Calculated properties

Formula; Symmetry; Case; Functional; Remark; Result
Σ19 (532)[-111] symmetric tilt grain boundary in diamond-cubic Ge; -; -; r²SCAN; "a lower structure may exist; may depend on the cell's size"; largest interstitial void radius, measured to the nearest nucleus 2.89 Å
Ru4Al13; C2/m; -; RPBE//rev-vdW-DF2; not checked against measurements; "ΔGf(200 °C), harmonic approximation -0.488 eV atom⁻¹; ΔGf(300 °C), harmonic approximation -0.485 eV atom⁻¹; ΔGf(400 °C), harmonic approximation -0.482 eV atom⁻¹"
alpha-quartz SiO2; -; carbon substituting for silicon neighboring a silicon vacancy defect, charge -3, spin 1/2, about C1 symmetry, nucleus: C with 3 O at 1.20 to 1.35 Å, part of the defect, 6.07 Å from the atom with the most spin; PBEsol on HSE06 geometries; HSE06, which gave the structure, may spread the hole too far; "isotropic ¹³C hyperfine coupling constant 0.00 MHz; b(¹³C) (where A∥ = a + 2b) 0.06 MHz; net spin within the atom's Voronoi cell 0.000 electrons"
otherwise clean Ge(001)-2×1, with one B atom as the first atom's partner in its dimer; -; reaction H* + H* → H2(g) (recombinative desorption) at neighbouring atoms of two dimers in one row (Ge-H and Ge-H), 2.56 nm² cell; RPBE//r2SCAN+rVV10; not checked against measurements; "reaction energy ΔEr to the isolated products 0.56 eV; ΔE_rxn (adsorbed products, before desorption) 0.58 eV; desorption energy of the gaseous product -0.02 eV"
2H-WS2 (P63/mmc) with Cl on 1.56% of the S sites (5.7×10²⁰ cm⁻³); -; bulk layered crystal, periodic array of neutral dopants, at the undoped r2SCAN+rVV10 lattice, no spin-orbit coupling; r2SCAN on r2SCAN+rVV10 geometries; not checked against measurements; "majority-spin energy shift due to doping of the lowest-lying state of the split conduction band bottom -0.148 eV; spectral weight carried by the lowest component of the split majority-spin conduction band edge 27 %; ΔE on doping (2nd-lowest sublevel of the split CB edge, majority spin) -0.057 eV; spectral weight of the second-lowest level into which the conduction band edge splits (majority spin) 58 %"
monoclinic HfO2; P21/c; silicon substituting for hafnium neighboring interstitial nitrogen, charge +3, atom: Si with 4 O at 1.70 to 1.78 Å and 1 N at 1.87 Å, part of the defect; r2SCAN ΔSCF; "such values missed their lab check; the frozen core may make Si's shifts 10 to 20% too large"; "ΔEB(Si 2p) relative to Si_Hf (q = 0) 0.98 eV; initial-state Si 2p binding-energy shift with respect to the Si_Hf defect with charge 0 1.17 eV; final-state component of the Si 2p CLS (vs. Si_Hf with q = 0) -0.19 eV"
CoSi2; Fm-3m; fluorite-type structure, in tension along [210], other stresses relaxed; r²SCAN; past the first instability in r2SCAN; "volumetric strain at a tensile strain of 12.5% 4.6 %; volumetric strain at a tensile strain of 15% 5.7 %; volumetric strain at a tensile strain of 17.5% 6.7 %; volumetric strain at a tensile strain of 20% 8.0 %; volumetric strain at a tensile strain of 22.5% 9.4 %; volumetric strain at a tensile strain of 25% 10.7 %"
monoclinic (P21/c) HfO2 with Al on 3.12% of cation sites and F on 1.56% of anion sites; -; stress-free, one quasi-random Hf31AlO63F cell; r2SCAN+rVV10; not checked against measurements; "Hill bulk modulus, BH 197 GPa; shear modulus G (VRH) 99 GPa"
adsorption of CH4 on Ta-terminated θ-TaN(0001) (bare); -; coverage 1.12 per nm², intact; rev-vdW-DF2; "the same calculation in r2SCAN+rVV10 missed its lab check; the surface is metastable, as it has a lower form"; adsorbate binding energy Eb (more negative = stronger binding) -0.11 eV
gaseous ZrO2; -; name: zirconium dioxide; binary-encounter-Bethe (BEB) theory on Hartree-Fock orbitals with an ωB97M-V threshold; "not checked against measurements; Hartree-Fock's electronic state may differ from DFT's"; "total ionization cross section at an incident electron energy of 10 eV 0.0787 Å²; total ionization cross section at an incident electron energy of 12 eV 0.435 Å²; total ionization cross section at an incident electron energy of 15 eV 1.62 Å²; total ionization cross section at an incident electron energy of 20 eV 3.39 Å²; total ionization cross section at an incident electron energy of 30 eV 5.54 Å²; total ionization cross section at an incident electron energy of 50 eV 7.40 Å²"
low-k organosilicate glass (SiCOH) with a 1:1 CH3:Si ratio (Si22C22O33H66 supercell); -; one NH3 molecule, at one cell's lowest site, centred 2.28 Å from the nearest atom of the undisturbed glass, closest contact H to H 2.31 Å; r2SCAN+rVV10; "not checked against measurements; the glass is a bond-switching model"; "solution energy E_sol (gas-phase reference, negative = bound) -0.43 eV; change in zero-point energy on dissolution 0.06 eV"
polar orthorhombic (Pca2_1) HfO2, Y on 6.25% of cation sites, Sc on 6.25% of cation sites, compensating O vacancies on 3.12% of O sites; -; stress-free, one quasi-random Hf28Y2Sc2O62 cell, uniform polarization reversal with the polar and spacer layers swapping roles; LDA; not checked against measurements; "barrier height for polarization switching 39.2 meV per formula unit; energy difference between the reversed and initial states at fixed dopant positions 19.4 meV per formula unit; Ps along c (ΔP/2) 46.8 μC/cm2"
SiClCH3 adsorbed on Ir(111); -; -; rev-vdW-DF2; -; "Bader net charge Q_ads 0.86 e; work function change upon adsorption at one adsorbate per 1.03 nm² -0.66 eV; largest harmonic frequency of the adsorbed species 3033 1/cm"
MgO in the rock-salt structure with Be occupying 4 of the 16 Mg sites in the cell; -; one quasi-random cell, (001) film clamped to the lattice of NbN, space group P1; r2SCAN+rVV10; "not checked against measurements; the rock-salt cell is far from its ideal form"; "average bond length at the Be sites 1.645 Å; shortest Be–X bond (X = any bonded atom) 1.564 Å; CN_eff(Be) 3.4; max. Be displacement from ideal site 1.09 Å; average bond length at the Mg sites 2.057 Å; shortest Mg–X bond (X = any bonded atom) 1.920 Å"
gas-phase dissociation GaCl3(OMe2) → GaCl3 + Me2O; -; -; PBE0-D3(BJ)//ωB97X-D3(BJ); not checked against measurements; D_0 0.99 eV
gas-phase DEA reaction BiF5 + e⁻ → BiF4 + F⁻; -; -; ωB97M-V//ωB97X-D3(BJ); "not checked against measurements; unsure, as CCSD(T) disagrees"; thermochemical threshold at 0 K -0.82 eV